{"compound": "barium nickelate", "space_group": "#186", "system": "under biaxial strain of +0.75% in the (0001) plane", "method": "PBEsol+DMFT", "largest lasting moment of a d shell in the paramagnet [μB]": 0.040, "largest instantaneous moment of a d shell [μB]": 1.183}
{"compound": "Co3Rh5", "space_group": "#123", "system": "using the Co3Pt5 cell parameters", "method": "PBEsol+DMFT", "largest lasting moment of a d shell in the paramagnet [μB]": 1.146, "largest instantaneous moment of a d shell [μB]": 1.806, "mass enhancement of the quasiparticles": 2.205}
{"compound": "Y3MnAl3Ga2", "space_group": "P-62m", "system": "on the lattice of Y3MnAl3Si2", "method": "PBEsol+DMFT", "largest lasting moment of a d shell in the paramagnet [μB]": 2.878, "largest instantaneous moment of a d shell [μB]": 3.152}
{"compound": "MnFe3Pd3Ni", "space_group": "#25", "method": "PBEsol+DMFT", "largest lasting moment of a d shell in the paramagnet [μB]": 3.636, "largest instantaneous moment of a d shell [μB]": 3.777}